Computed values

| Compound | System | Functional | Rh–Al bond length (additional bond between the reactants) [angstrom] | MBO of the extra Rh–Al bond between the two reactants | Rh–H bond length (additional bond between the reactants) [angstrom] | MBO of the extra Rh–H bond between the two reactants | Cl–Al bond length (additional bond between the reactants) [angstrom] | MBO of the extra Cl–Al bond between the two reactants |
|---|---|---|---|---|---|---|---|---|
| the product complex of the gas-phase ligand exchange RhCl3 + AlH3 → RhHCl2 + AlH2Cl | singlet | ωB97X-D3(BJ) | 2.50 | 0.51 | 1.51 | 0.81 | 2.21 | 0.74 |